Simulation summary

When CdNpCl6 (space group C2/m) is calculated with r2SCAN+rVV10, the exfoliation energy is 12.7 meV/Å², the exfoliation energy is 63 meV/atom, the layer ionisation energy is 7.46 eV and the layer electron affinity is 5.69 eV.